Calculated properties

According to r2SCAN+U, Cs<sub>3</sub>CuO<sub>3</sub> (space group P2<sub>1</sub>/c) has a net magnetic moment μ of 0.00 μB/atom. At the DFT-r2SCAN level, Sr3Ca2Pt4Zn2P6 (space group P-3m1) shows a net magnetic moment μ of 0.00 μB/atom.